According to evGW@r2SCAN, BiCuSeTe in R-3m has a theoretical electronic band gap of 0.76 eV.
According to r²SCAN, ClKO2 in C2/c has a theoretical electronic band gap of 3.25 eV.
At the HSEsol level, Hf3ZrPd6Ag2 in I4mm shows a theoretical electronic band gap of 0.00 eV.
At the r2SCAN0 level, B2NP in Pmn21 (-2.25% uniaxial strain along [010]) shows a theoretical electronic band gap of 2.24 eV.
At the GGA-PBEsol level, SiSSe in Cc shows a theoretical electronic band gap of 2.51 eV.
At the evGW0@r2SCAN level, AlBN2 in R3m (+0.75% shear strain between [1-100] and [0001]) shows a theoretical electronic band gap of 4.36 eV.
At the DFT-LDA level, CuRhSnTi in F-43m (remark: doubtful: the gap is so narrow that the bands may be crossed or inverted) shows a theoretical electronic band gap of 0.05 eV.
According to HSE, Mg2Ru2Y in I4/mmm has a theoretical electronic band gap of 0.00 eV.
At the HSE level, Zn2SnGeP4 in I-4 (+1.2% shear strain between [100] and [001]) shows a theoretical electronic band gap of 1.83 eV.
At the v2-sregTM level, VZn2Al in C2/m shows a theoretical electronic band gap of 0.00 eV.
According to HSE03, In5N2PSbAs in Cm has a theoretical electronic band gap of 0.00 eV.
At the DFT-LDA level, kesterite-type Cu2Se4SnZn shows a theoretical electronic band gap of 0.00 eV. Experimentally, Cu2Se4SnZn (I-4) has a band gap of 1.0 eV (direct).